Computed values

Formula & System & Theory & Remark & Result \\
\hline
reaction Ru(acac)(CO)2* → Ru(acac)(CO)* + CO* on Al/Ru-terminated RuAl(110) & acac: acetylacetonate & harmonic transition-state theory on RPBE//rev-vdW-DF2 & - & log10 of the forward rate constant in s⁻¹ (200 °C) 2.6; log10 of the forward rate constant in s⁻¹ (300 °C) 4.3; log10 of the forward rate constant in s⁻¹ (400 °C) 5.4; log10 of the backward rate constant in s⁻¹ (300 °C, per site at unit coverages) 3.2 \\
reaction Pt(CH2CHCH2)2* → Pt(CH2CHCH2)(CH2CHCH)* + H* on Si-terminated PtSi(011) (axes b < a < c) precovered with 3.8 CH3 per nm² & A = 1.58 nm² & harmonic transition-state theory on RPBE//rev-vdW-DF2 & the layer rearranges into a higher form than its reference, and a lower one may exist; the barrier may be too high, as the path starts above the reactants' lowest state; the barrier may be too low, as DFT didn't follow the whole path; may be too fast, as any rise to the separated fragments isn't counted & log10 of the forward rate constant in s⁻¹ (200 °C) -0.4; log10 of the forward rate constant in s⁻¹ (300 °C) 2.0; log10 of the forward rate constant in s⁻¹ (400 °C) 3.7 \\
SiF3* → SiF2* + F* on Rh(100) & - & harmonic transition-state theory on RPBE//rev-vdW-DF2 & - & log10 of the forward rate constant in s⁻¹ (200 °C) -1.1; log10 of the forward rate constant in s⁻¹ (300 °C) 1.3; log10 of the forward rate constant in s⁻¹ (400 °C) 3.0; log10 of the backward rate constant in s⁻¹ (300 °C, per site at unit coverages) 8.3 \\
reaction TaCp2* → Ta(cyclo[CCHCHCHCH])(Cp)* + H* on N-terminated ε-TaN(10-11) & - & harmonic transition-state theory on RPBE//rev-vdW-DF2 & the barrier may be too low, as DFT didn't follow the whole path; the barrier may be far too high, as the path may not begin at the reactant's lowest pose & log10 of the forward rate constant in s⁻¹ (200 °C) 8.8; log10 of the forward rate constant in s⁻¹ (300 °C) 9.7; log10 of the forward rate constant in s⁻¹ (400 °C) 10.4 \\
Si3H8* → SiH3SiH2SiH2* + H* on the Si-terminated CoSi2(111) surface with 3.4 acac/nm² preadsorbed & 1.49 nm² cell, acac: acetylacetonate & harmonic transition-state theory on RPBE//rev-vdW-DF2 & the layer has a lower arrangement that the search missed; the reactant is unbound in this method, so this means little & log10 of the forward rate constant in s⁻¹ (200 °C) -14.7; log10 of the forward rate constant in s⁻¹ (300 °C) -10.2; log10 of the forward rate constant in s⁻¹ (400 °C) -7.0 \\
step MoO2Cl2* + Al* → MoO2Cl* + AlCl* on Mo(321) with a preadsorbed Al coverage of 5.4 nm⁻² & A = 1.11 nm² & harmonic transition-state theory on rev-vdW-DF2 & this method missed its lab check on clean surfaces' barriers; it may split as it lands; may be too fast, as any rise to the separated fragments isn't counted & log10 of the forward rate constant in s⁻¹ (200 °C, per site at unit coverages) 8.4; log10 of the forward rate constant in s⁻¹ (300 °C, per site at unit coverages) 9.2; log10 of the forward rate constant in s⁻¹ (400 °C, per site at unit coverages) 9.7 \\
dissociation of Zn(C2H5)2* into Zn(C2H5)* and C2H5* on the Ir(111) surface precovered with C2H5 at 4.8 nm⁻² & A = 1.03 nm² & harmonic transition-state theory on rev-vdW-DF2 & this method missed its lab check on clean surfaces' barriers; it may split as it lands; may be too fast, as any rise to the separated fragments isn't counted & log10 of the forward rate constant in s⁻¹ (200 °C) 11.6; log10 of the forward rate constant in s⁻¹ (300 °C) 11.7; log10 of the forward rate constant in s⁻¹ (400 °C) 11.8 \\
Al(CH3)3Cl* → Al(CH3)3* + Cl* on C-precovered, Al-terminated Al3Ta(110) (8.6 C/nm²) & A = 1.4 nm² & harmonic transition-state theory on RPBE//rev-vdW-DF2 & the surface itself rearranges; the layer rearranges into a lower form than its reference; the layer has a lower arrangement that the search missed; counts from the reactant's rearranged layer; may include a further rebuilding of the surface & log10 of the forward rate constant in s⁻¹ (200 °C) 10.7; log10 of the forward rate constant in s⁻¹ (300 °C) 11.3; log10 of the forward rate constant in s⁻¹ (400 °C) 11.7 \\
elementary step Si2H6* → SiH3SiH2* + H* on tetragonal MoSi2(112) (Si termination) with C6H6 pre-adsorbed at 1.8 per nm² & A = 1.65 nm² & harmonic transition-state theory on rev-vdW-DF2 & this method missed its lab check on clean surfaces' barriers; DFT didn't follow the whole path & log10 of the forward rate constant in s⁻¹ (200 °C) 8.3; log10 of the forward rate constant in s⁻¹ (300 °C) 8.8; log10 of the forward rate constant in s⁻¹ (400 °C) 9.2; log10 of the reaction probability per collision from the gas (300 °C, if the layer doesn't block it) -2.1 \\
HCHO* → HCO* + H* on Ru(0001) precovered with 9.8 CO/nm² & A = 1.02 nm² & harmonic transition-state theory on optB88-vdW//rev-vdW-DF2 & the same calculation in rev-vdW-DF2 missed its lab check on clean surfaces' barriers & log10 of the forward rate constant in s⁻¹ (200 °C) 8.0; log10 of the forward rate constant in s⁻¹ (300 °C) 8.7; log10 of the forward rate constant in s⁻¹ (400 °C) 9.2; log10 of the backward rate constant in s⁻¹ (300 °C, per site at unit coverages) 5.9 \\
dissociation of adsorbed Hf(N(CH3)2)2(NH3) into adsorbed Hf(N(CH3)2)2 and adsorbed NH3 on Hf/N-terminated HfN(100) & - & harmonic transition-state theory on optB88-vdW//rev-vdW-DF2 & the same calculation in rev-vdW-DF2 missed its lab check on barriers; only an estimate, as no saddle converged & log10 of the forward rate constant in s⁻¹ (200 °C) 3.8; log10 of the forward rate constant in s⁻¹ (300 °C) 5.5; log10 of the forward rate constant in s⁻¹ (400 °C) 6.6; log10 of the backward rate constant in s⁻¹ (300 °C, per site at unit coverages) 4.8 \\
the reaction Mo(NH)(CO)4* → Mo(NH)(CO)3* + CO* on Mo/N-terminated β-Mo2N(001) & - & harmonic transition-state theory on rev-vdW-DF2 & this method missed its lab check on barriers; an earlier saddle may be higher & log10 of the forward rate constant in s⁻¹ (200 °C) 11.6; log10 of the forward rate constant in s⁻¹ (300 °C) 11.7; log10 of the forward rate constant in s⁻¹ (400 °C) 11.8; log10 of the backward rate constant in s⁻¹ (300 °C, per site at unit coverages) 8.4 \\
splitting of adsorbed Al(C2H5)2Cp into adsorbed Al(C2H5)Cp and adsorbed C2H5 on Al/Rh-terminated RhAl(110) & - & harmonic transition-state theory on rev-vdW-DF2 & this method missed its lab check on barriers; an adsorbate's ring lies on the surface, and has nearly left its metal & log10 of the forward rate constant in s⁻¹ (200 °C) 10.8; log10 of the forward rate constant in s⁻¹ (300 °C) 11.2; log10 of the forward rate constant in s⁻¹ (400 °C) 11.4; log10 of the backward rate constant in s⁻¹ (300 °C, per site at unit coverages) 8.4 \\
Nb(CH3)3Cl2* → Nb(CH3)3Cl* + Cl* on I-precovered, Si-terminated NbSi2(10-12) (5.2 I/nm²) & A = 1.53 nm² & harmonic transition-state theory on r2SCAN+rVV10//rev-vdW-DF2 & the same calculation in rev-vdW-DF2 missed its lab check on clean surfaces' barriers; the surface itself rearranges; the layer rearranges into a higher form than its reference, and a lower one may exist; may be too fast, as any rise to the separated fragments isn't counted & log10 of the forward rate constant in s⁻¹ (200 °C) -13.6; log10 of the forward rate constant in s⁻¹ (300 °C) -10.0; log10 of the forward rate constant in s⁻¹ (400 °C) -7.5; log10 of the reaction probability per collision from the gas (300 °C, if the layer doesn't block it) -21.1 \\
CHCCH* → CHC* + CH* on O-precovered (13.0 nm⁻²) Ni/Si-terminated NiSi(111) & A = 1.16 nm² & harmonic transition-state theory on r2SCAN+rVV10//rev-vdW-DF2 & the same calculation in rev-vdW-DF2 missed its lab check on clean surfaces' barriers; the surface itself rearranges; the layer rearranges into a lower form than its reference; the layer has a lower arrangement that the search missed; the barrier may be too high, as the path starts above the reactants' lowest state; counts from the reactant's rearranged layer; the top may be too high, as its layer is in a higher form than the reactant's; may include a further rebuilding of the surface & log10 of the forward rate constant in s⁻¹ (200 °C) -12.3; log10 of the forward rate constant in s⁻¹ (300 °C) -7.8; log10 of the forward rate constant in s⁻¹ (400 °C) -4.7 \\
dissociation of adsorbed CH2NH2 into adsorbed CH2 and NH2 on the Al-terminated Ni2Al3(10-11) surface & - & harmonic transition-state theory on r2SCAN+rVV10//rev-vdW-DF2 & the same calculation in rev-vdW-DF2 missed its lab check on barriers & log10 of the forward rate constant in s⁻¹ (200 °C) -0.5; log10 of the forward rate constant in s⁻¹ (300 °C) 2.1; log10 of the forward rate constant in s⁻¹ (400 °C) 3.9; log10 of the backward rate constant in s⁻¹ (300 °C, per site at unit coverages) -8.9 \\
reaction Ti(CH3)2Cp2* + H* → Ti(CH3)2(Cp)* + CpH* on N/Ti-terminated TiN(100) & - & harmonic transition-state theory on r2SCAN+rVV10//rev-vdW-DF2 & the same calculation in rev-vdW-DF2 missed its lab check on barriers; only an estimate, as no saddle converged & log10 of the forward rate constant in s⁻¹ (200 °C, per site at unit coverages) -4.6; log10 of the forward rate constant in s⁻¹ (300 °C, per site at unit coverages) -1.6; log10 of the forward rate constant in s⁻¹ (400 °C, per site at unit coverages) 0.6; log10 of the backward rate constant in s⁻¹ (300 °C, per site at unit coverages) -8.0 \\
reaction Ni(CH2CHCH2)(Cp)* + H* → Ni(Cp)* + CH3CHCH2* on Ni(111) & - & harmonic transition-state theory on rev-vdW-DF2 & this method missed its lab check on barriers; the program warned about an electronic state; the path may rise further; only an estimate, as no saddle converged & log10 of the forward rate constant in s⁻¹ (200 °C, per site at unit coverages) 3.5; log10 of the forward rate constant in s⁻¹ (300 °C, per site at unit coverages) 5.1; log10 of the forward rate constant in s⁻¹ (400 °C, per site at unit coverages) 6.2; log10 of the backward rate constant in s⁻¹ (300 °C, per site at unit coverages) -5.0 \\
reaction Co(acac)3* → Co(CH3C(O)CHC(CH2)O)(acac)2* + H* on Co/Si-terminated CoSi(100) precovered with 14.1 Si per nm² & 1.56 nm² cell, acac: acetylacetonate & harmonic transition-state theory on rev-vdW-DF2 & this method missed its lab check on clean surfaces' barriers; the surface itself rearranges; may be too fast, as any rise to the separated fragments isn't counted & log10 of the forward rate constant in s⁻¹ (200 °C) 4.2; log10 of the forward rate constant in s⁻¹ (300 °C) 6.0; log10 of the forward rate constant in s⁻¹ (400 °C) 7.2; log10 of the reaction probability per collision from the gas (300 °C) -8.2 \\
the reaction CH2CH* → CH2C* + H* on Al-terminated D023-ZrAl3(110) & - & harmonic transition-state theory on RPBE//rev-vdW-DF2 & - & log10 of the forward rate constant in s⁻¹ (200 °C) 3.7; log10 of the forward rate constant in s⁻¹ (300 °C) 5.3; log10 of the forward rate constant in s⁻¹ (400 °C) 6.4; log10 of the backward rate constant in s⁻¹ (300 °C, per site at unit coverages) 7.3 \\
reaction Al(C2H5)3* → Al(C2H5)2* + C2H5* on Al-terminated γ-TiAl(110) precovered with 3.7 N(CH3)2 per nm² & A = 1.37 nm² & harmonic transition-state theory on optB88-vdW//rev-vdW-DF2 & the same calculation in rev-vdW-DF2 missed its lab check on clean surfaces' barriers; it may split as it lands; the barrier may be far too high, as the path may not begin at the reactant's lowest pose; the layer rearranges into a higher form than its reference, and a lower one may exist; getting through the layer probably has a higher barrier; may be too fast, as any rise to the separated fragments isn't counted & log10 of the forward rate constant in s⁻¹ (200 °C) 2.4; log10 of the forward rate constant in s⁻¹ (300 °C) 3.9; log10 of the forward rate constant in s⁻¹ (400 °C) 4.9 \\
elementary step HCN* → CH* + N* on the Al/Cu-terminated η2-CuAl(001) surface, with cell axes ordered b < c < a & - & harmonic transition-state theory on rev-vdW-DF2 & this method missed its lab check on barriers; the barrier may be too low, as DFT didn't follow the whole path & log10 of the forward rate constant in s⁻¹ (200 °C) -5.1; log10 of the forward rate constant in s⁻¹ (300 °C) -2.0; log10 of the forward rate constant in s⁻¹ (400 °C) 0.2; log10 of the backward rate constant in s⁻¹ (300 °C, per site at unit coverages) -2.3; log10 of the reaction probability per collision from the gas (300 °C) -6.6 \\
dissociation of adsorbed SiCl4 into adsorbed SiCl3 and adsorbed Cl on the Si-terminated (10-12) surface of TaSi2 precovered with 7.9 Cl per nm² & A = 1.53 nm² & harmonic transition-state theory on optB88-vdW//rev-vdW-DF2 & the same calculation in rev-vdW-DF2 missed its lab check on clean surfaces' barriers; the surface itself rearranges; the layer rearranges into a lower form than its reference; the layer has a lower arrangement that the search missed; the barrier may be too high, as the path starts above the reactants' lowest state; counts from the reactant's rearranged layer; the top may be too high, as its layer is in a higher form than the reactant's; may include a further rebuilding of the surface; DFT didn't follow the whole path; may be too fast, as any rise to the separated fragments isn't counted & log10 of the forward rate constant in s⁻¹ (200 °C) -11.3; log10 of the forward rate constant in s⁻¹ (300 °C) -7.3; log10 of the forward rate constant in s⁻¹ (400 °C) -4.5 \\